Computed values

1. a-InGaZnO$_{4}$ (low density, 4.75 g/cc), In atom (neighbours O at 2.05, 2.10, 2.12, 2.13 and 2.19 Å; nearest metal Ga at 2.84 Å), undefected host, quenched structure no. 1: LAK ΔSCF on r²SCAN geometries (remark: not checked against measurements; a learned potential made the glass) ΔBE(In 3d) relative to the In mean in the defect-free film -0.07 eV